| Crystal | Space group | Case | Method | Volume [Å³/atom] |
|---|---|---|---|---|
| CoPd2 | Cmcm | - | hybrid DFT (HSE06) | 14.5 |
| Ag3CuSe2 | R32 | -1.5% biaxial strain in the (11-20) plane | DFT (LDA) | 19.4 |